Calculations on Ag1 Sb5 in Cmmm with r2SCAN+rVV10 yield a bare intraband plasma frequency ħω_p of 7.72 eV, a minimum unscreened plasma energy over polarizations of 7.42 eV, a lowest plasmon energy of 15.09 eV, a Q_LSP (−ε′/ε″) at 633 nm of 1.2, a solar energy absorption of an opaque layer of 17 % and a light transmittance τ_v of a 10 nm layer of 14 %.

With DFT (r2SCAN), we obtain for Co1 Mn5 Ta6 in Immm a PDOS(E_F) of tantalum 5d orbitals per eV per atom of Ta of 0.18, a PDOS(E_F) of manganese 3d orbitals per eV per atom of Mn of 0.23 and a PDOS(E_F) of cobalt 3d orbitals per eV per atom of Co of 0.17.

With DFT (r2SCAN), we obtain for Ce2 Hf1 N5 V1 in Cmc2₁ a number of 5d electrons per cerium atom in filled states of 1.6, an E_F-referenced center of mass of the occupied Ce 5d partial DOS of -3.81 eV, a number of 4f electrons per cerium atom in filled states of 1.0, an E_F-referenced center of mass of the occupied Ce 4f partial DOS of -1.32 eV, a number of 5d electrons per hafnium atom in filled states of 2.0 and an E_F-referenced center of mass of the occupied Hf 5d partial DOS of -3.96 eV.

Calculations on Ti8Ge2Sb in C2/m with DFT (r2SCAN) yield a ⟨q_Bader⟩(Ti) of 0.66 e, a ⟨q_Bader⟩(Ge) of -1.80 e and a ⟨q_Bader⟩(Sb) of -1.67 e.

With DFT (r2SCAN), we obtain for Ra3P6O6N8 in P-3 a number of 3p electrons per phosphorus atom in filled states of 1.4, an occupied P 3p band center relative to the valence band maximum of -6.72 eV, a number of 2p electrons per oxygen atom in filled states of 5.1, an occupied O 2p band center relative to the valence band maximum of -3.63 eV, a number of 2p electrons per nitrogen atom in filled states of 4.5 and an occupied N 2p band center relative to the valence band maximum of -3.67 eV.

Calculations on Cs4 Po1 Se1 in P4/mmm with r2SCAN+rVV10 shifted to the HSE06 gap yield an ordinary refractive index at 589 nm of 2.08 and a real part of the refractive index for E ∥ c at 589 nm of 2.09.

With r2SCAN + SOC, we obtain for wurtz-stannite Cu₂ZnSiS₄ a spin splitting of the valence band of 1 meV, a valence-band spin-splitting coefficient α of 0.07 eV Å and a conduction-electron spin splitting of 0.00 meV.

With DFT (r2SCAN), we obtain for Co1 Rh6 V2 in Fmmm an intraband plasma frequency of 4.80 eV, an rms electron group velocity at E_F of 4.11 ×10⁵ m/s, an electrical resistivity times electron MFP of 9.80 ×10⁻¹⁶ Ω m², a minimum unscreened plasma frequency of 4.06 eV, a highest plasma frequency ω_p in any direction of 5.29 eV and a ρ × λ (best axis) of 8.30 ×10⁻¹⁶ Ω m².